Simulation summary

CdZn3S2Se2 [Cm], neutral S vacancy (next to 3 Cd and 1 Zn), under +2.4% of biaxial strain in the (11-20) plane (on the ordered crystal's own axes), 32-atom cell, from the pure elements | DFT-PBEsol | formation enthalpy: 2.7 eV
MnBi₂Te₄ [R-3m, no. 166] | PBE+D3(BJ) | magnetic moment: 0.7 μB/atom
GaSb | DFT-PBE | polycrystalline P-wave velocity: 3.859 km/s | polycrystalline transverse sound velocity: 2.216 km/s | θD from elastic constants: 234.9 K; vs lab value: longitudinal speed of sound = 4.26 km/s (298 K), transverse speed of sound = 2.52 km/s, Debye temperature = 265 K
Ga₂Al₅As₇ [P1, no. 1], neutral Ga-on-Al antisite defect (Ga_Al) (site 3 of 3), supercell size: 28 atoms | DFT-PBEsol | mean outward displacement of first-shell atoms from the defect site: 0.006 Å | displacement d_max of the most displaced host atom: 0.006 Å
BaAl₄ [I4/mmm, no. 139] | DFT-r2SCAN | D(E) averaged from about 0.2 eV below to about 0.2 eV above EF: 0.242 states/eV per atom
NaGa₄ [I4/mmm, no. 139], W-on-Na substitution (W_Na), 1 of 5 replaced | PW91 | D(E) averaged from about 0.4 eV below to about 0.4 eV above EF: 0.329 states/eV per atom
hexagonal ZnS(11-20) slab, slab thickness = 7.6 Å | DFT-PBE (remark: doubtful: it includes the strain energy of another functional's geometry) | specific surface energy: 0.5 J/m²
ScIn₂AlN₄ [P-42m, no. 111], Si-on-Al substitution (Si_Al), 1 of 4 replaced | revPBE | computed max. energy gap near EF: 1.307 eV | computed occupied-unoccupied gap: 0.000 eV
WPt(101) slab [P4/mmm, no. 123], slab thickness = 11.4 Å | EAM (force field) | specific surface energy: 2.0 J/m²
Bi₂SbAsSe₃Te₃, 2D sheet | HSEsol | computed bandgap energy: 1.1 eV
monoclinic GaTe [C2/m, no. 12] | HSE06@PBE | computed min. direct gap: 1.307 eV; vs lab value: band gap = 1.8 eV (layered, 0 K)
zinc-blende GaP [F-43m], (110) surface, 9.7 Å film | DFT-r2SCAN | average distance from each atom to its closest neighbor: 2.337 Å | film thickness measured between the outermost atomic centers: 8.092 Å | shortest interatomic contact: 2.315 Å
YPbPS [P4/mmm, no. 123] | PET-OMAD-S (machine-learned potential) | heat of formation: -1.1 eV per atom
Co₄CuSi₇ [P-43m, no. 215] | DFT-PBE | D(E) averaged from about 0.4 eV below to about 0.4 eV above EF: 0.481 states/eV per atom | ΔH_mix relative to CoSi₂ (Fm-3m) and CoCu₂ (Fm-3m): -24.24 meV per atom
Li₂ZnSi₃(11-20) slab [P3m1, no. 156], slab thickness = 6.1 Å | SevenNet-l3i5 (machine-learned potential) | specific surface energy: 0.5 J/m²
NiSnO₂Cl₂ [Pmm2, no. 25], neutral O vacancy (V_O) (site 2 of 2), 24-site supercell, all Δμ = 0 relative to the elemental phases | vdW-DF-cx | formation enthalpy: 3.5 eV